Simulation summary

According to r²SCAN, Ta2O5 [C2/m] (remark: doubtful: a label or description may not fit the structure that was computed) has a mean electronic relative permittivity of 3.537. Experiment gives Ta2O5 (phase not stated) an electronic permittivity of 4.84 (refractive index squared).

According to GGA-PBEsol, HgPdTl2I6 [C2/m, no. 12] (remark: doubtful) has a mean electronic relative permittivity of 7.823 and a long-wavelength refractive index (mean over directions) of 2.797.

At the GGA-PBEsol level, ScYAl2N4 [P2/m] (remark: doubtful) shows a mean electronic relative permittivity of 8.167 and a long-wavelength refractive index (mean over directions) of 2.858.

According to r²SCAN, AuKICl [Cm, no. 8] has a mean electronic relative permittivity of 2.567 and a long-wavelength refractive index (mean over directions) of 1.602.

According to GGA-PBEsol, KLaPbSeTe2 [Cmcm, no. 63] (lattice fixed to that of PbLaAgSeTe2) (remark: doubtful) has a mean electronic relative permittivity of 13.57 and a long-wavelength refractive index (mean over directions) of 3.683.

At the AK13 level, BaSiP2O8 [C2/m, no. 12] (uniaxial strain ε = -1% along [010]) shows a mean electronic relative permittivity of 2.607 and a long-wavelength refractive index (mean over directions) of 1.615.

According to GGA-PBEsol, ordered In0.75Al0.25P [R3m, no. 160] (remark: doubtful) has a mean electronic relative permittivity of 10.33 and a long-wavelength refractive index (mean over directions) of 3.214.

According to GGA-PBEsol, ordered MgS0.25Te0.75 [Pmm2, no. 25] has a mean electronic relative permittivity of 5.401 and a long-wavelength refractive index (mean over directions) of 2.324.

According to GGA-PBEsol, Cs2PoCl6 [Fm-3m, no. 225] has a mean electronic relative permittivity of 3.292, a long-wavelength refractive index (mean over directions) of 1.815 and a birefringence (extraordinary less ordinary index) of 0.000. In experiments on Cs2PoCl6 (Fm-3m), the refractive index is 1.86 (cubic, at 589 nm).

At the GGA-PBEsol level, Cs3H2Br [P-3m1, no. 164] shows a mean electronic relative permittivity of 3.006, a long-wavelength refractive index (mean over directions) of 1.734 and a birefringence (extraordinary less ordinary index) of 0.011.

According to GGA-PBEsol, Pt2Ru2Ti3HfSb4 [C2, no. 5] (remark: doubtful) has a mean electronic relative permittivity of 19.09 and a long-wavelength refractive index (mean over directions) of 4.370.

At the GGA-PBEsol level, Rb2LaBiS4 [P2/m] shows a mean electronic relative permittivity of 5.998 and a long-wavelength refractive index (mean over directions) of 2.449.

According to GGA-PBEsol, Mg2NaKAs2 [P4mm, no. 99] (remark: doubtful) has a mean electronic relative permittivity of 7.671 and a long-wavelength refractive index (mean over directions) of 2.770.

According to r2SCAN+D3(BJ), SnIn2MgO6 [R3, no. 146] (uniaxial strain ε = +0.5% along [1-100]) has a mean electronic relative permittivity of 4.023 and a long-wavelength refractive index (mean over directions) of 2.006.

According to r2SCAN+D3(BJ), NbLaSe4 [I41/a, no. 88] (remark: doubtful) has a mean electronic relative permittivity of 9.091 and a long-wavelength refractive index (mean over directions) of 3.015.

According to r²SCAN, IrNaTe2 [P63/mmc, no. 194] (remark: doubtful) has a mean electronic relative permittivity of 12.56 and a long-wavelength refractive index (mean over directions) of 3.545.

According to GGA-PBEsol, ZrHfPb2O6 [P1, no. 1] (remark: doubtful: the cells may differ in a second way, such as a distortion that only some of them made, so their differences needn't come from the stated change) has a mean electronic relative permittivity of 6.102.

According to r²SCAN, Be4Li2NaKSb3P [Cm, no. 8] (remark: doubtful: this method may have relaxed the cell to another structure than the given one) has a mean electronic relative permittivity of 8.650.

At the GGA-PBEsol level, Cs2TeI4Cl2 [I4/mmm, no. 139] shows a mean electronic relative permittivity of 4.986 and a long-wavelength refractive index (mean over directions) of 2.233.

According to GGA-PBEsol, Sr4As2O [I4mm, no. 107] (remark: doubtful) has a mean electronic relative permittivity of 8.054 and a long-wavelength refractive index (mean over directions) of 2.838.

According to r²SCAN, LiYO2 [P63/mmc, no. 194] has a mean electronic relative permittivity of 3.194, a long-wavelength refractive index (mean over directions) of 1.787 and a birefringence (extraordinary less ordinary index) of -0.218.

At the r2SCAN+D4 level, In2O3 [R-3] (+1.5% shear strain between [11-20] and [1-100]) shows a mean electronic relative permittivity of 4.253 and a long-wavelength refractive index (mean over directions) of 2.062. Measurements on unstrained In2O3 (Ia-3) find a refractive index of 1.95 (at 1250 nm). Measurements on unstrained In2O3 (bixbyite, Ia-3) find an electronic permittivity of 4.6.

At the SG4 level, LaOH [F-43m] shows a mean electronic relative permittivity of 4.980, a long-wavelength refractive index (mean over directions) of 2.232 and a birefringence (extraordinary less ordinary index) of 0.000.

According to r²SCAN, MgCaLi2Cl6 [R3, no. 146] has a mean electronic relative permittivity of 2.785, a long-wavelength refractive index (mean over directions) of 1.669 and a birefringence (extraordinary less ordinary index) of 0.000.